Simulation summary

Task: estimate the r2SCAN+rVV10//rev-vdW-DF2 result for NO on PF<sub>3</sub>/Ru(0001) at a precoverage of 2.9 PF<sub>3</sub>/nm² (1.02 nm² of surface per periodic cell) (remark: the same calculation in rev-vdW-DF2 missed its lab check on clean surfaces).
Answer: adsorption energy (negative if bound) -2.86 eV and change in adsorption energy from the clean surface (positive if weaker) 0.04 eV

Q: What does optB88-vdW//rev-vdW-DF2 give for Al(CH<sub>3</sub>)<sub>3</sub> on CH<sub>3</sub>/Rh(211) at a precoverage of 7.5 CH<sub>3</sub>/nm² (1.07 nm² of surface per periodic cell) (remark: the same calculation in rev-vdW-DF2 missed its lab check on clean surfaces; an adsorbed state may be short-lived; it may split as it lands)?
A: The adsorption energy (negative if bound) is -0.62 eV.